rSCAN predicts that TaNbO5 in Cm (remark: doubtful: it includes the strain energy of another functional's geometry) has an energy of mixing from Ta2O5 and Nb2O5 in the C2/m structure of 2.630 meV/atom.